r²SCAN predicts that an Ag-on-Mn substitution (Ag_Mn) in magnesium manganese hafnium selenide MgMnHfSe₄ (No. 74) (sublattice concentration 1/4) has a lattice constant a of 7.718 Å, a lattice constant b of 7.793 Å, a lattice constant c of 11.49 Å, a mean distance from the doped site to its 6 nearest neighbours of 2.826 Å and a change in volume per atom of 0.346 %.
PBEsol gives a neutral Hf vacancy (V_Hf) in Hf₂GeAs₃ (No. 115) (24 atoms/cell) (remark: doubtful: the average over energy may be far from the value at the Fermi level itself, and can even change the other way) a density of states within about 0.4 eV of the Fermi level of 0.371 states/eV per atom.
r²SCAN predicts that Cd₂Ge₂PAs₃ (No. 5) has a mean distance from Ge to its 4 nearest neighbours of 2.419 Å.
rev-vdW-DF2 predicts that a Pt-on-Ni substitution (Pt_Ni) (site 2 of 3) in Pd₃Ni₃GeSi₅ (No. 99) (sublattice concentration 1/12) has a density of states within about 0.4 eV of the Fermi level of 0.310 states/eV per atom.
HSE06 predicts that a (101̄1) slab of Ni₂CuSn₄ intermetallic (No. 166) (d_slab = 10.7 Å) (remark: doubtful: it includes the strain energy of another functional's geometry) has a surface energy of 0.89 J/m2.
HSE03 gives a (010) slab of rhodium platinum germanide RhPtGe₂ (No. 31) (d_slab = 16.6 Å) a work function of 4.73 eV.
PBEsol gives a (100) slab of Co₂Al intermetallic (No. 65) (d_slab = 4.0 Å) a surface energy of 2.39 J/m2.
r²SCAN+SOC gives YRhAu₂ intermetallic (No. 139) a density of states within about 0.2 eV of the Fermi level of 0.293 states/eV per atom and a mean Fermi velocity of 4.576 10⁵ m/s.